Q: What does r2SCAN+D3(BJ) give for TaSn2VTe8 (P2/m)?
A: The D_calc is 6.997 g/cm^3, the mean distance to the closest neighbouring atom is 2.799 Å, the a-axis lattice constant is 7.374 Å, the lattice constant b is 3.822 Å, the c-axis lattice parameter is 12.57 Å and the lattice parameter β (conventional cell) is 93.23 deg.

Q: What does r²SCAN give for Cr4Ta4Ti3Hf (P2/m)?
A: The D_calc is 11.06 g/cm^3, the mean distance to the closest neighbouring atom is 2.619 Å, the a-axis lattice constant is 5.390 Å, the lattice constant b is 4.898 Å, the c-axis lattice parameter is 7.127 Å and the lattice parameter β (conventional cell) is 90.06 deg.

Task: estimate the r²SCAN result for GaAl3Ba6Ge2Si2 (P1).
Answer: D_calc 4.420 g/cm^3, mean distance to the closest neighbouring atom 2.957 Å, a-axis lattice constant 6.709 Å, lattice constant b 6.709 Å, c-axis lattice parameter 10.51 Å and average distance between Al and its 3 nearest neighbours 2.562 Å

Q: What does r²SCAN give for Ti3NbMo2Al4 (P1)?
A: The D_calc is 5.560 g/cm^3, the mean distance to the closest neighbouring atom is 2.642 Å, the a-axis lattice constant is 5.277 Å, the lattice constant b is 5.277 Å, the c-axis lattice parameter is 6.864 Å and the average distance between Ti and its 14 nearest neighbours is 2.936 Å.

Task: estimate the r²SCAN result for Fe2SiGe (P21).
Answer: D_calc 7.536 g/cm^3, mean distance to the closest neighbouring atom 2.302 Å, average distance between Si and its 13 nearest neighbours 2.604 Å and average distance between Ge and its 13 nearest neighbours 2.615 Å

Q: What does HSE06 give for Sb4SiSe4S4 (Imm2)?
A: The D_calc is 4.452 g/cm^3, the mean distance to the closest neighbouring atom is 2.450 Å, the a-axis lattice constant is 7.945 Å, the lattice constant b is 8.040 Å, the c-axis lattice parameter is 11.20 Å and the mean shortest distance from Se to any other atom is 2.493 Å.

Q: What does HSE06 give for FrAgSnCl2F4 (C2)?
A: The D_calc is 4.123 g/cm^3, the mean distance to the closest neighbouring atom is 2.272 Å, the lattice constant b is 10.70 Å, the c-axis lattice parameter is 6.798 Å, the lattice parameter β (conventional cell) is 99.49 deg and the mean shortest distance from F to any other atom is 1.973 Å.

Q: What does r²SCAN give for Sc4BiTe2S (Pmmm)?
A: The D_calc is 5.849 g/cm^3, the mean distance to the closest neighbouring atom is 2.797 Å, the a-axis lattice constant is 4.033 Å, the lattice constant b is 5.786 Å, the c-axis lattice parameter is 8.225 Å and the average distance between S and its 6 nearest neighbours is 2.737 Å.

Q: What does r²SCAN give for Pd5LaGe2 (C2/m)?
A: The D_calc is 9.559 g/cm^3, the mean distance to the closest neighbouring atom is 2.532 Å and the average distance between La and its 12 nearest neighbours is 3.278 Å.

Task: estimate the r²SCAN result for Ni10TiTa (C2/m).
Answer: D_calc 10.00 g/cm^3, mean distance to the closest neighbouring atom 2.480 Å, a-axis lattice constant 7.134 Å, lattice constant b 7.182 Å, c-axis lattice parameter 5.579 Å and lattice parameter β (conventional cell) 108.6 deg

Task: estimate the r²SCAN result for W2MoNb2Ta (C2/m).
Answer: D_calc 13.72 g/cm^3, mean distance to the closest neighbouring atom 2.771 Å, a-axis lattice constant 5.585 Å, lattice constant b 9.072 Å, c-axis lattice parameter 8.390 Å and lattice parameter β (conventional cell) 109.0 deg

Q: What does r²SCAN give for BiIn4Sb3S8 (R-3m)?
A: The D_calc is 5.325 g/cm^3, the mean distance to the closest neighbouring atom is 2.627 Å, the a-axis lattice constant is 7.463 Å, the c-axis lattice parameter is 25.02 Å, the average distance between Bi and its 2 nearest neighbours is 2.735 Å and the average distance between Sb and its 2 nearest neighbours is 2.693 Å.

Task: estimate the r²SCAN result for Hg2Zn2MgSe2Te3 (P1).
Answer: D_calc 6.120 g/cm^3, mean distance to the closest neighbouring atom 2.592 Å, a-axis lattice constant 7.577 Å, lattice constant b 8.811 Å, c-axis lattice parameter 9.786 Å and average distance between Mg and its 4 nearest neighbours 2.745 Å

Task: estimate the PBEsol result for AgCuLi3O4 (Cm).
Answer: D_calc 4.532 g/cm^3, mean distance to the closest neighbouring atom 1.934 Å, a-axis lattice constant 10.36 Å, lattice constant b 2.855 Å, c-axis lattice parameter 7.184 Å and lattice parameter β (conventional cell) 118.0 deg

Q: What does HSE06 give for ZnSr2SbP (Ima2)?
A: The D_calc is 4.555 g/cm^3, the mean distance to the closest neighbouring atom is 2.802 Å, the a-axis lattice constant is 6.487 Å, the lattice constant b is 12.99 Å, the c-axis lattice parameter is 6.809 Å and the average distance between Sb and its 2 nearest neighbours is 2.717 Å.

Q: What does r²SCAN give for In4ZrHf3N8 (I4mm)?
A: The D_calc is 10.16 g/cm^3, the mean distance to the closest neighbouring atom is 2.274 Å, the a-axis lattice constant is 4.545 Å, the c-axis lattice parameter is 18.96 Å, the average distance between Hf and its 6 nearest neighbours is 2.301 Å and the average distance between Zr and its 6 nearest neighbours is 2.318 Å.

Q: What does PBEsol give for Al5Ni2Gd (C2/m)?
A: The D_calc is 5.274 g/cm^3, the mean distance to the closest neighbouring atom is 2.433 Å and the average distance between Gd and its 20 nearest neighbours is 3.371 Å.

Q: What does r²SCAN give for Ti4Si5Ge3 (Cm)?
A: The D_calc is 5.111 g/cm^3, the mean distance to the closest neighbouring atom is 2.531 Å, the a-axis lattice constant is 7.143 Å, the lattice constant b is 7.190 Å, the c-axis lattice parameter is 7.182 Å and the lattice parameter β (conventional cell) is 104.4 deg.

Task: estimate the r²SCAN result for VTa3N3 (Fmm2).
Answer: D_calc 13.31 g/cm^3, mean distance to the closest neighbouring atom 2.141 Å, average distance between V and its 4 nearest neighbours 2.165 Å and average distance between Ta and its 4 nearest neighbours 2.150 Å

Q: What does r²SCAN give for Ti6Si2C (P-62m)?
A: The D_calc is 4.640 g/cm^3, the mean distance to the closest neighbouring atom is 2.468 Å, the a-axis lattice constant is 6.716 Å, the c-axis lattice parameter is 3.256 Å, the average distance between Si and its 9 nearest neighbours is 2.622 Å and the average distance between C and its 9 nearest neighbours is 2.410 Å.

Task: estimate the HSE06 result for PtNiTi2Ge2 (P-4m2).
Answer: D_calc 8.525 g/cm^3, mean distance to the closest neighbouring atom 2.469 Å, average distance between Pt and its 8 nearest neighbours 2.550 Å and average distance between Ni and its 8 nearest neighbours 2.455 Å

Q: What does r²SCAN give for AlCoTa (P-62m)?
A: The D_calc is 10.54 g/cm^3, the mean distance to the closest neighbouring atom is 2.483 Å, the a-axis lattice constant is 6.678 Å, the c-axis lattice parameter is 3.267 Å and the average distance between Ta and its 13 nearest neighbours is 2.825 Å.

Task: estimate the HSE06 result for Rh2Cs2SeS3 (Cm).
Answer: D_calc 5.853 g/cm^3, mean distance to the closest neighbouring atom 2.657 Å, a-axis lattice constant 15.09 Å, lattice constant b 3.766 Å, c-axis lattice parameter 6.524 Å and lattice parameter β (conventional cell) 98.06 deg

Task: estimate the PBEsol result for Pd2Mn12NiFe (Amm2) (remark: doubtful).
Answer: D_calc 9.360 g/cm^3, mean distance to the closest neighbouring atom 2.420 Å, a-axis lattice constant 8.062 Å, lattice constant b 5.031 Å, c-axis lattice parameter 8.632 Å and average distance between Fe and its 12 nearest neighbours 2.519 Å

Task: estimate the r²SCAN result for In6Rh4Sc3Hf3 (Amm2).
Answer: D_calc 9.354 g/cm^3, mean distance to the closest neighbouring atom 2.813 Å, a-axis lattice constant 6.586 Å, lattice constant b 12.86 Å, c-axis lattice parameter 7.422 Å and average distance between Hf and its 12 nearest neighbours 3.036 Å

Task: estimate the r²SCAN result for Pd3C (P6322).
Answer: D_calc 10.46 g/cm^3, mean distance to the closest neighbouring atom 2.068 Å, a-axis lattice constant 5.040 Å, c-axis lattice parameter 4.781 Å and average distance between C and its 6 nearest neighbours 2.068 Å

Q: What does PBEsol give for RuPuB4 (Cmmm) (remark: not the ground state)?
A: The D_calc is 10.84 g/cm^3, the mean distance to the closest neighbouring atom is 1.980 Å, the a-axis lattice constant is 7.318 Å, the lattice constant b is 9.371 Å, the c-axis lattice parameter is 3.470 Å and the average distance between Ru and its 10 nearest neighbours is 2.310 Å.

Task: estimate the PBEsol result for Tl6Cd2BiSb (Pm).
Answer: D_calc 10.73 g/cm^3, mean distance to the closest neighbouring atom 3.270 Å, a-axis lattice constant 4.959 Å, lattice constant b 4.882 Å, c-axis lattice parameter 11.65 Å and lattice parameter β (conventional cell) 102.1 deg

Task: estimate the PBEsol result for GaAgMg6 (Fmmm).
Answer: D_calc 3.298 g/cm^3, mean distance to the closest neighbouring atom 2.934 Å and average distance between Ga and its 12 nearest neighbours 2.982 Å

Q: What does HSE06 give for Ti3Pd4Sb4 (I-42m)?
A: The D_calc is 7.662 g/cm^3, the mean distance to the closest neighbouring atom is 2.615 Å, the a-axis lattice constant is 6.148 Å, the c-axis lattice parameter is 12.11 Å and the average distance between Ti and its 4 nearest neighbours is 2.610 Å.

Q: What does r²SCAN give for W4MoAl2 (R-3m)?
A: The D_calc is 13.46 g/cm^3, the mean distance to the closest neighbouring atom is 2.633 Å, the a-axis lattice constant is 4.462 Å, the c-axis lattice parameter is 19.01 Å, the average distance between W and its 8 nearest neighbours is 2.720 Å and the average distance between Mo and its 8 nearest neighbours is 2.706 Å.

Task: estimate the r²SCAN result for La2Ni2Pd4B (I4/mmm).
Answer: D_calc 9.285 g/cm^3, mean distance to the closest neighbouring atom 2.318 Å, a-axis lattice constant 5.942 Å, c-axis lattice parameter 8.425 Å and mean shortest distance from Ni to any other atom 2.031 Å